Computed values

Ge3SSeTe (Cm), Sb substituting for Se, 1 in 4 by PBE → calculated widest gap in the density of states around EF 0.363 eV, calculated energy gap between occupied and unoccupied states 0.000 eV
Ca₂BiNbO₆ (Amm2) by HSEsol → calculated widest gap in the density of states around EF 4.272 eV, calculated energy gap between occupied and unoccupied states 4.272 eV